DFT results

At the r²SCAN-D4//ωB97X-D3(BJ) level, the oxidative addition CoCl2(g) + N2H4(g) → Co(NH2)2Cl2(g) (remark: the same calculation in ωB97M-V missed its lab check on transition metals' reaction enthalpies; a ground state's spin is unsure) shows a reaction enthalpy at 298 K of -48.2 kJ/mol. According to PBE0-D3(BJ)//ωB97X-D3(BJ), the gas-phase ligand-exchange reaction Si(CH3)3(OCH3) + Al(CH3)3 → Si(CH3)4 + Al(CH3O)(CH3)2 (remark: not checked against measurements) has a reaction enthalpy at 298 K of -38.3 kJ/mol. According to r²SCAN-D4//ωB97X-D3(BJ), the gas-phase protolysis NbCl4F + HF → NbCl3F2 + HCl (remark: the same calculation in ωB97M-V missed its lab check on transition metals' reaction enthalpies) has a reaction enthalpy at 298 K of -35.9 kJ/mol. According to PBE0-D3(BJ)//ωB97X-D3(BJ), the gas-phase ligand-exchange reaction PtCl2(CO)2 + In(CH3)3 → Pt(CH3)Cl(CO)2 + In(CH3)2Cl (remark: not checked against measurements) has a reaction enthalpy at 298 K of -98.0 kJ/mol. According to ωB97M-V//ωB97X-D3(BJ), the gas-phase protolysis Hf(N(CH3)2)3Cp + HCOOH → Hf(N(CH3)2)2(HCOO)Cp + HN(CH3)2 (remark: this method missed its lab check on transition metals' reaction enthalpies) has a reaction enthalpy at 298 K of -106.8 kJ/mol, a Gibbs energy of reaction at 100 °C and 1 bar of -102.1 kJ/mol, a Gibbs energy of reaction at 200 °C and 1 bar of -101.4 kJ/mol, a Gibbs energy of reaction at 300 °C and 1 bar of -100.7 kJ/mol and a Gibbs energy of reaction at 400 °C and 1 bar of -100.0 kJ/mol. At the PBE0-D3(BJ)//ωB97X-D3(BJ) level, the protolytic elimination of HCl from Pt(NH2)Cl(CO)2 + NH3 to form Pt(NH2)2(CO)2 in the gas phase (remark: the same calculation in ωB97M-V missed its lab check on transition metals' reaction enthalpies) shows a reaction enthalpy at 298 K of 91.3 kJ/mol. At the PBE0-D3(BJ)//ωB97X-D3(BJ) level, the protolytic elimination of HF from RuOF3I + HI to form RuOF2I2 in the gas phase (remark: the same calculation in ωB97M-V missed its lab check on transition metals' reaction enthalpies) shows a reaction enthalpy at 298 K of -85.3 kJ/mol. According to ωB97M-V//ωB97X-D3(BJ), In(CH3)3 + NH2 → In(CH2)(CH3)2 + NH3 (abstraction, gas phase) has a reaction enthalpy at 298 K of -28.3 kJ/mol, a Gibbs energy of reaction at 100 °C and 1 bar of -29.9 kJ/mol, a Gibbs energy of reaction at 200 °C and 1 bar of -30.8 kJ/mol, a Gibbs energy of reaction at 300 °C and 1 bar of -31.7 kJ/mol and a Gibbs energy of reaction at 400 °C and 1 bar of -32.8 kJ/mol. At the r²SCAN-D4//ωB97X-D3(BJ) level, the protolytic elimination of HCl from HfH2Cl2 + H2 to form HfH3Cl in the gas phase (remark: the same calculation in ωB97M-V missed its lab check on transition metals' reaction enthalpies) shows a reaction enthalpy at 298 K of 216.8 kJ/mol. According to PW6B95-D3(BJ)//ωB97X-D3(BJ), the gas-phase reaction Ru(EtCp)(dmpd) + Si(NH2)4 → Ru(EtCp)(NH2) + Si(NH2)3(CH(C(CH2)(CH3))2) (second reactant: a molecular model of an amino group; surface modeled: silicon nitride; dmpd: 2,4-dimethylpentadienyl) (remark: not checked against measurements) has a reaction enthalpy at 298 K of 292.3 kJ/mol. According to ωB97M-V//ωB97X-D3(BJ), the oxidative addition PtCl2(CO)2(g) + HBr(g) → PtHBrCl2(CO)2(g) (remark: this method missed its lab check on transition metals' reaction enthalpies) has a reaction enthalpy at 298 K of 86.7 kJ/mol, a Gibbs energy of reaction at 100 °C and 1 bar of 136.1 kJ/mol, a Gibbs energy of reaction at 200 °C and 1 bar of 149.9 kJ/mol, a Gibbs energy of reaction at 300 °C and 1 bar of 163.7 kJ/mol and a Gibbs energy of reaction at 400 °C and 1 bar of 177.5 kJ/mol. According to ωB97M-V//ωB97X-D3(BJ), the gas-phase formation of Mo(CH2CHCH2)3(SiH3) and CH3CHCH2 from Mo(CH2CHCH2)4 and SiH4 by silylation (remark: not checked against measurements) has a reaction enthalpy at 298 K of 1.5 kJ/mol, a Gibbs energy of reaction at 100 °C and 1 bar of -25.6 kJ/mol, a Gibbs energy of reaction at 200 °C and 1 bar of -32.2 kJ/mol, a Gibbs energy of reaction at 300 °C and 1 bar of -38.7 kJ/mol and a Gibbs energy of reaction at 400 °C and 1 bar of -45.0 kJ/mol.